Computed values

crystal & symmetry & case & method & remark & result \\
\hline
Al$_4$Ir$_2$Mn & - & film with its surfaces parallel to the (0001) planes, approximately 13 Å thick, indexed in the unit cell of the ordered structure & HSE06 & - & workfunction 3.99 eV \\
Ti$_2$C & #166 & point defect N$_{C}$, 1 out of 12 & r2SCAN & - & DOS within ~0.4 eV of E$_F$ 0.659 states/eV per atom \\
Zn$_4$Cu$_4$Au & #139 & point defect Hg$_{Zn}$, 1 out of 12 & HSE06 & - & substitution energy E$_{sub}$ 0.59 eV \\
Zn$_3$NbTi$_2$ & #123 & - & r2SCAN & - & DOS within ~0.4 eV of E$_F$ 0.794 states/eV per atom \\
Ag$_2$MgSiS$_4$ & #42 & - & LDA & doubtful & m$_h$* (harmonic average over directions) 0.622 mₑ \\
NiBi & Cmcm & (100) surface, 3.7 Å film & HSE06 & doubtful: it includes the strain energy of another functional's geometry & surface energy γ 0.50 J/m^2 \\
LaOH & #166 & (11$\bar{2}$0)-oriented surface, 6.0 Å slab & r2SCAN+D4+SOC & - & electron affinity (EA) 1.04 eV \\
Sn$_2$ZnFeO$_6$ & #146 & point defect Co$_{Fe}$, 1 out of 4 & r2SCAN+rVV10 & doubtful: the cells may differ in a second way, such as a distortion that only some of them made, so their differences needn't come from the stated change & DOS within ~0.4 eV of E$_F$ 0.121 states/eV per atom; near-E$_F$ spin polarization -90.48 %; net spin magnetization integrated over the cell 15.22 μB; largest local spin magnetic moment μ$_{spin}$ 3.556 μB \\
CoNi2B & Cmcm & (110) surface, 12.9 Å film & PBEsol & - & net spin moment 0.38 μB per atom \\
Sc2PAs & R-3m & N substituting for P, 1 in 13 & LDA & - & DOS within ~0.4 eV of E$_F$ 0.170 states/eV per atom \\
WTa$_7$C$_4$ & #6 & point defect C$_{i}^{0}$, 24 atoms per supercell, pure elements as reference & PET-OMat-S (machine-learned potential) & - & defect formation enthalpy ΔH$_f$ -0.27 eV \\
ZnSc$_3$O & #221 & - & r2SCAN & - & DOS within ~0.4 eV of E$_F$ 0.436 states/eV per atom; arithmetic mean of the Voigt and Reuss shear moduli 83.50 GPa; Hill-averaged Young's modulus 199.4 GPa; elastic stiffness coefficient c$_{11}$ 222.3 GPa; elastic stiffness coefficient c$_{12}$ 51.94 GPa; elastic stiffness coefficient c$_{44}$ 82.40 GPa \\
UNI & #129 & 2D sheet, 1 layer thick & BEEF-vdW & - & net spin moment 0.67 μB per atom \\
Ga$_2$Pt$_4$Sr & #136 & point defect B$_{i}^{0}$, 28 atoms/cell & HSE06 & - & DOS within ~0.4 eV of E$_F$ 0.275 states/eV per atom \\
ordered Zr$_{0.5}$Ti$_{0.5}$SSe & #10 & - & r2SCAN+D3(BJ) & - & average volume per atom 22.3 Å³/atom \\
W$_3$V$_3$N$_4$ & #99 & (110)-oriented surface, 6.1 Å slab & r2SCAN & - & mean nearest-neighbour distance 2.012 Å; film thickness t from the outermost nuclear positions 5.446 Å; smallest interatomic separation 1.872 Å \\
ordered Al$_{0.2}$In$_{0.8}$P$_{0.4}$Sb$_{0.6}$ & #8 & - & PET-OMat-S (machine-learned potential) & - & bulk modulus K 46 GPa \\
ZrSe$_2$ & #12 & - & vdW-DF3-opt2 & - & average volume per atom 21.3 Å³/atom \\
B2 TcV & - & (110)-oriented surface, 8.5 Å slab & HSE06 & - & DOS within ~0.2 eV of E$_F$ 0.515 states/eV per atom \\
AlZn$_2$Ba & #160 & (11$\bar{2}$0)-oriented surface, 6.5 Å slab & PBEsol & - & workfunction 3.29 eV \\
InZn$_3$ & - & film with its surfaces parallel to the (001) planes, approx. thickness 8 Å, Pb instead of the outermost In & r2SCAN & doubtful & DOS within ~0.2 eV of E$_F$ 0.171 states/eV per atom \\
Ag4In2SbAsSe8 & Cm & - & HSE06 & - & calculated density 5.468 g/cc; mean nearest-neighbour distance 2.565 Å; lattice parameter a 13.17 Å; cell length b 8.262 Å; c-axis lattice parameter 8.313 Å; lattice parameter β (conventional cell) 90.65 deg \\
Rh$_3$Ta & #194 & (0001)-oriented surface, 11.0 Å slab & HSE06 & - & computed bandgap energy 0.00 eV \\
MoTi$_3$C$_3$ & #63 & (001)-oriented surface, 4.3 Å slab & r2SCAN & - & computed bandgap energy 0.00 eV \\
ordered Ta$_{1.5}$Nb$_{0.5}$CN & #187 & - & PBEsol & - & average volume per atom 11.0 Å³/atom \\
Mn$_2$CrC & #63 & - & PBEsol+DMFT & - & maximum long-time d-shell magnetic moment in the paramagnetic phase 0.362 μB; highest instantaneous on-site magnetic moment of the d electrons 1.972 μB; effective mass enhancement 1.411 \\
Au2Cu3Al2 & - & (001) film, about 13 Å thick (on the ordered crystal's own axes) & TASK & - & DOS within ~0.2 eV of E$_F$ 0.328 states/eV per atom \\
ordered Cd$_{0.5}$Zn$_{0.5}$Te & #8 & point defect In$_{Zn}$ (site 3 of 4), 1 out of 12 & HSE06 & doubtful: the cell, or its vacuum, may be too small for this result & computed max. energy gap near E$_F$ 1.130 eV \\
Ni$_2$VTiSi$_4$ & #139 & - & MACE-MPA-0 (machine-learned potential) & - & average volume per atom 12.2 Å³/atom \\
Ga$_3$Pt$_4$HfCa$_2$ & #115 & point defect C$_{i}^{0}$, 30 atoms per supercell, pure elements as reference & HSE06 & doubtful: it includes the strain energy of another functional's geometry & defect formation enthalpy ΔH$_f$ 1.17 eV \\
Sn$_2$V & #180 & (0001)-oriented surface, 4.9 Å slab & HSE06 & - & net spin moment 1.17 μB per atom \\
Ti$_2$GeO$_6$ & #15 & - & HSE06 & - & computed E$_g$^dir 5.572 eV \\